Calculated properties

* melt-quenched amorphous InGaZnO4 (quench rate 270 K/ps), O atom (bonded to 1 In, 1 Ga and 2 Zn; 3.05 Å from the defect) at an O vacancy holding one H (charge +1; as H on metal; the missing O was bonded to 2 In and 2 Zn; nearest metals Zn at 2.0 Å, Zn at 2.0 Å, In at 2.1 Å, Zn at 3.2 Å and Ga at 3.3 Å): LAK on r2SCAN geometries (remark: such values missed their lab check; a learned potential made the glass; includes a lasting rearrangement of the glass) NQCC C_Q for ¹⁷O -1.69 MHz